First-principles data

r²SCAN+rVV10 gives a loss peak (mostly the O-H stretch of weakly hydrogen-bonded OH bonded to Si; the lower in wavenumber of 2 such) in the infrared difference spectrum (after less before, reacting groups only, field normal to the surface, 20 cm-1 line width) of the step O-H* + Ir(MeCp)(chd) → O-Ir(chd)* + MeCpH (chd = 1,3-cyclohexadiene) on alpha-cristobalite SiO2 (101) surface carrying 4.9 × 10¹⁴ single silanols/cm² (lateral cell size 1.6 nm²) (remark: not checked against measurements; the product may have lower forms) an infrared intensity lost (per cell, as that of one line of the same height) of 17 km/mol.